Simulation summary

When Li7TaO6 in R3, No. 146 (-0.75% (11-20) biaxial strain) is calculated with r2SCAN meta-GGA (remark: without LO-TO splitting), the ω_max(Γ) is 763 1/cm.
We ran rVV10 on SnBi2Se2Te2 in R3m, No. 160 (biaxially strained by +1.6% in the (0001) plane, cell otherwise fixed) and found that its computed band gap E_g is 0.00 eV.